formula & case & functional & remark & result \\
\hline
pair of neutral Fe and Nb atoms in vacuum & pair energy minus the sum of the isolated-atom energies, lowest state found & scalar-relativistic CCSD(T) & not checked against measurements & interaction energy (0.3 Å apart) 7082.3 eV; interaction energy (0.35 Å apart) 4715.8 eV; interaction energy (0.4 Å apart) 3285.0 eV; interaction energy (0.45 Å apart) 2352.6 eV; interaction energy (0.5 Å apart) 1716.8 eV; interaction energy (0.6 Å apart) 965.9 eV \\
pair of neutral S and Y atoms in vacuum & pair energy minus the sum of the isolated-atom energies, lowest state found & scalar-relativistic Hartree-Fock & not checked against measurements & interaction energy (0.5 Å apart) 1209.7 eV; interaction energy (0.6 Å apart) 689.5 eV; interaction energy (0.7 Å apart) 431.1 eV; interaction energy (0.8 Å apart) 284.0 eV; interaction energy (0.9 Å apart) 189.5 eV; interaction energy (1 Å apart) 124.9 eV \\
pair of neutral Cl and Mo atoms in vacuum & pair energy minus the sum of the isolated-atom energies, lowest state found & scalar-relativistic PBE0 & not checked against measurements & interaction energy (2 Å apart) -2.932 eV \\
pair of neutral Ag and Cd atoms in vacuum & pair energy minus the sum of the isolated-atom energies, lowest state found & scalar-relativistic LDA & not checked against measurements & interaction energy (0.35 Å apart) 8702.9 eV; interaction energy (0.4 Å apart) 5987.1 eV; interaction energy (0.45 Å apart) 4314.4 eV; interaction energy (0.5 Å apart) 3206.9 eV; interaction energy (0.6 Å apart) 1827.2 eV; interaction energy (0.7 Å apart) 1042.0 eV \\
pair of neutral O and Kr atoms in vacuum & pair energy minus the sum of the isolated-atom energies, lowest state found & scalar-relativistic LDA & not checked against measurements & interaction energy (2.8 Å apart) -0.186 eV \\
pair of neutral Br and Ir atoms in vacuum & pair energy minus the sum of the isolated-atom energies, lowest state found & scalar-relativistic Hartree-Fock & not checked against measurements; lacks spin-orbit coupling, which matters here & interaction energy (1.8 Å apart) 4.094 eV; interaction energy (2 Å apart) 0.298 eV; interaction energy (2.2 Å apart) -1.196 eV \\
pair of neutral Li and Ge atoms in vacuum & pair energy minus the sum of the isolated-atom energies, lowest state found & scalar-relativistic PBE0 & not checked against measurements & interaction energy (0.07 Å apart) 11630.9 eV; interaction energy (0.1 Å apart) 6806.9 eV; interaction energy (0.125 Å apart) 4741.9 eV; interaction energy (0.15 Å apart) 3447.7 eV; interaction energy (0.2 Å apart) 1966.4 eV; interaction energy (0.25 Å apart) 1209.6 eV \\
pair of neutral K and Tc atoms in vacuum & pair energy minus the sum of the isolated-atom energies, lowest state found & scalar-relativistic MP2 & not checked against measurements & interaction energy (0.7 Å apart) 511.7 eV; interaction energy (0.8 Å apart) 308.6 eV; interaction energy (0.9 Å apart) 187.3 eV; interaction energy (1 Å apart) 118.4 eV; interaction energy (1.1 Å apart) 76.16 eV; interaction energy (1.2 Å apart) 50.04 eV \\
pair of neutral Sc and Ag atoms in vacuum & pair energy minus the sum of the isolated-atom energies, lowest state found & scalar-relativistic r²SCAN & not checked against measurements & interaction energy (1.2 Å apart) 51.83 eV; interaction energy (1.3 Å apart) 33.60 eV; interaction energy (1.4 Å apart) 21.66 eV; interaction energy (1.5 Å apart) 13.79 eV; interaction energy (1.6 Å apart) 8.614 eV; interaction energy (1.8 Å apart) 2.929 eV \\
isolated neutral Mo–Mo atom pair & pair energy minus the sum of the isolated-atom energies, lowest state found & scalar-relativistic MP2 & not checked against measurements; less sure, as one determinant describes the pair poorly & interaction energy (1 Å apart) 176.6 eV; interaction energy (1.1 Å apart) 102.6 eV; interaction energy (1.2 Å apart) 58.02 eV; interaction energy (1.3 Å apart) 30.60 eV \\
pair of neutral Na and Re atoms in vacuum & pair energy minus the sum of the isolated-atom energies, lowest state found & scalar-relativistic LDA & not checked against measurements; lacks spin-orbit coupling, which matters here & interaction energy (1.5 Å apart) 11.33 eV; interaction energy (1.6 Å apart) 7.744 eV; interaction energy (1.8 Å apart) 3.706 eV; interaction energy (2 Å apart) 1.399 eV; interaction energy (2.2 Å apart) 0.194 eV; interaction energy (2.4 Å apart) -0.395 eV \\
pair of neutral Co and Nb atoms in vacuum & pair energy minus the sum of the isolated-atom energies, lowest state found & scalar-relativistic CCSD(T) & not checked against measurements & interaction energy (0.7 Å apart) 531.0 eV; interaction energy (0.8 Å apart) 292.7 eV; interaction energy (0.9 Å apart) 167.3 eV; interaction energy (1 Å apart) 98.02 eV; interaction energy (1.1 Å apart) 57.26 eV; interaction energy (1.4 Å apart) 8.605 eV \\
pair of neutral Nb and Os atoms in vacuum & pair energy minus the sum of the isolated-atom energies, lowest state found & scalar-relativistic MP2 & not checked against measurements; lacks spin-orbit coupling, which matters here & interaction energy (1.1 Å apart) 129.4 eV; interaction energy (1.2 Å apart) 74.52 eV; interaction energy (1.3 Å apart) 40.62 eV \\
pair of neutral Br and Cd atoms in vacuum & pair energy minus the sum of the isolated-atom energies, lowest state found & scalar-relativistic r²SCAN & not checked against measurements & interaction energy (1.3 Å apart) 50.18 eV; interaction energy (1.4 Å apart) 32.61 eV; interaction energy (1.5 Å apart) 20.94 eV; interaction energy (1.6 Å apart) 13.09 eV; interaction energy (1.8 Å apart) 4.216 eV; interaction energy (2 Å apart) 0.269 eV \\
pair of neutral Ta and Bi atoms in vacuum & pair energy minus the sum of the isolated-atom energies, lowest state found & scalar-relativistic PBE0 & not checked against measurements & interaction energy (1 Å apart) 352.5 eV; interaction energy (1.1 Å apart) 227.9 eV \\
an isolated pair of neutral Y and Sn atoms & lowest electronic state found, relative to the separate atoms & scalar-relativistic LDA & not checked against measurements & interaction energy (0.3 Å apart) 11380.5 eV; interaction energy (0.35 Å apart) 7812.0 eV; interaction energy (0.4 Å apart) 5398.6 eV; interaction energy (0.45 Å apart) 3829.0 eV; interaction energy (0.5 Å apart) 2813.3 eV; interaction energy (0.6 Å apart) 1625.1 eV \\